First-principles data

At the ωB97M-V/SMD//B3LYP-D4 with no outer waters level, aqueous-phase [VO₂(C₄H₄O₆)(H₂O)]− (distorted trigonal bipyramidal, singlet, ligand bound by 1 alcohol O and 1 carboxyl O, protonated at alcohol O and carboxyl O; ligand, in any protonation state: L-tartrate) shows a Wiberg bond order from V to the ligand's alcohol O of 0.56, a WBI of the V–O bond to the ligand's carboxyl group of 0.47, a WBI for the terminal V–oxo bond of 1.77 and a Wiberg bond index (WBI) of the V–water bond of 0.28.